Computed values

Cs₂N₃Br (P4/mbm, no. 127) by PBE0 => calculated largest eigenvalue gap in the neighborhood of the Fermi level 5.997 eV, calculated energy gap between occupied and unoccupied states 5.997 eV
Ga3Al4P7 (Imm2), Zn substituting for Al (site 1 of 2), 1 in 8 by DFT-HSE06 => calculated largest eigenvalue gap in the neighborhood of the Fermi level 2.076 eV, calculated energy gap between occupied and unoccupied states 0.000 eV